We ran r²SCAN on monoclinic GaNbO4 (space group C2/m) ((001) in-plane biaxial strain of +0.75%) and found that its longest center-to-vertex distance in the O coordination polyhedron is 2.193 Å and its strain along the (001) plane normal is -0.524 %.
We ran GGA-PBEsol on monoclinic Gd2O7Si2 (space group C2/m) ((100) in-plane biaxial strain of -0.75%) and found that its longest center-to-vertex distance in the O coordination polyhedron is 1.647 Å and its strain along the (100) plane normal is 0.650 %.
We ran r²SCAN on monoclinic LiNa3O4Sr2 (space group Cm) ((100) in-plane biaxial strain of -1%) and found that its longest center-to-vertex distance in the O coordination polyhedron is 2.639 Å and its strain along the (100) plane normal is 0.903 %.
When orthorhombic tridymite (SiO2) (space group C2221) (-0.5% biaxial strain in the (001) plane) is calculated with HSE, the longest center-to-vertex distance in the O coordination polyhedron is 1.610 Å.
We ran HSE on Sr2CrNbO6 (space group C2/m) (at 4 GPa) (remark: not the ground state) and found that its longest center-to-vertex distance in the O coordination polyhedron is 1.961 Å and its relative volume change is -2.107 %.
When triclinic Bi4MgO8 (space group P-1) ((001) in-plane biaxial strain of +2%) is calculated with HSE, the longest center-to-vertex distance in the O coordination polyhedron is 2.391 Å and the strain along the (001) plane normal is -1.324 %.
When Ba3SiO (space group Imma) (at 3 GPa) is calculated with r²SCAN, the longest center-to-vertex distance in the O coordination polyhedron is 2.692 Å and the relative volume change is -6.179 %.
When orthorhombic O5Ta2 (space group Pmmn) ((001) in-plane biaxial strain of +1.5%) is calculated with r²SCAN, the longest center-to-vertex distance in the O coordination polyhedron is 2.234 Å and the strain along the (001) plane normal is -0.608 %.
We ran r²SCAN on alpha-V2O5 (space group Pmmn) (+1.5% biaxial strain in the (100) plane) and found that its longest center-to-vertex distance in the O coordination polyhedron is 2.060 Å and its strain along the (100) plane normal is -0.920 %.
We ran r²SCAN+D3(BJ) on alpha-Bi2O5Se ((100) in-plane biaxial strain of +1.6%) and found that its longest center-to-vertex distance in the O coordination polyhedron is 2.458 Å and its strain along the (100) plane normal is -1.380 %.
When orthorhombic La4O4Se3 (space group Amm2) ((010) in-plane biaxial strain of -1.6%) is calculated with r²SCAN, the longest center-to-vertex distance in the O coordination polyhedron is 2.441 Å and the strain along the (010) plane normal is 1.032 %.
When dehydroxylated pyrophyllite (Al2Si4O11) (space group P-1) (+2.25% biaxial strain in the (001) plane) is calculated with r²SCAN+D3(BJ), the longest center-to-vertex distance in the O coordination polyhedron is 1.968 Å and the strain along the (001) plane normal is -0.476 %.
We ran r²SCAN on orthorhombic Bi2GeO5 (space group Cmc21) ((001) in-plane biaxial strain of +3%) and found that its longest center-to-vertex distance in the O coordination polyhedron is 2.869 Å and its strain along the (001) plane normal is -0.877 %.
When orthorhombic Al2O3 (space group Cmc21) is calculated with r²SCAN, the longest center-to-vertex distance in the O coordination polyhedron is 1.800 Å.
We ran HSE on orthorhombic Ca2O3V (space group Immm) (uniaxially strained by +1.6% along [010]) and found that its longest center-to-vertex distance in the O coordination polyhedron is 2.394 Å and its average strain perpendicular to the loading direction is -0.278 %.
When monoclinic La6OSTe4 (space group C2/m) (P = 2 GPa) is calculated with r²SCAN, the longest center-to-vertex distance in the O coordination polyhedron is 2.733 Å and the relative volume change is -2.825 %.
When orthorhombic O2Sr (space group Cmcm) (uniaxially strained by +2.25% along [001]) is calculated with r²SCAN, the longest center-to-vertex distance in the O coordination polyhedron is 1.495 Å and the average strain perpendicular to the loading direction is -0.503 %.